a free-standing (001) film of 6 cation layers cut from polar orthorhombic (Pca21) ZrO2, polar axis c, in-plane lattice relaxed, with areas as cut, with 1 × (OH⁻ added on the positive face and H⁺ added on the negative face) per 27 Å² cell by one-shot HSE06 on r2SCAN+rVV10 orbitals and geometries (remark: not checked against measurements; sensitive to the arrangement of H; the k-mesh can miss a band edge) => E_ea relative to the bulk conduction-band edge (positively polarised face) 1.85 eV, E_ea relative to the bulk conduction-band edge (negatively polarised face) 1.84 eV
substrate-free HfO2 film with a thickness of 8 cation layers, cut parallel to the (011) plane of the polar Pca21 crystal, polar axis along c, 4 H2O adsorbed on each surface per 37 Å² cell by r2SCAN+rVV10 (remark: not checked against measurements; some molecules are loosely bound and turn easily; sensitive to the arrangement of H; the k-mesh can miss a band edge) => E_ea relative to the bulk conduction-band edge (positively polarised face) 0.56 eV, E_ea relative to the bulk conduction-band edge (negatively polarised face) 1.88 eV
slab model of the monoclinic Hf0.5Zr0.5O2 (011) surface (P21/c, free-standing, 8 cation layers), Hf and Zr on alternating planes, each surface covered with 3 H2O per 38 Å² cell by one-shot HSE06 on r2SCAN+rVV10 orbitals and geometries (remark: not checked against measurements; sensitive to the arrangement of H; the k-mesh can miss a band edge) => electron affinity χ referenced to the bulk CBM on the side with the higher vacuum level 1.24 eV, E_ea relative to the bulk conduction-band edge (face with the lower vacuum energy) 1.20 eV
a free-standing (001) film of 3 cation layers cut from rutile (P42/mnm) TiO2, bare, held to its symmetry by r2SCAN+rVV10 (remark: not checked against measurements; keeps its phase only while its symmetry is held; the k-mesh can miss a band edge) => EA (bulk band edge, mean of both faces) 3.61 eV